DFT results

EAM (force field) run on Pt-Pd-Cu compound Pt4PdCu4 [I4/mmm] (remark: without LO-TO splitting) finished: maximum zone-center phonon frequency (no LO-TO splitting) = 231 cm⁻¹
r2SCAN run on Fe-Co-Pt-Ni compound FeCoPt4Ni4 [P4mm], (110) facet, film thickness 3.8 Å finished: density of states within about 0.2 eV of the Fermi energy = 0.769 states/eV per atom, maximum local spin moment = 3.395 μ_B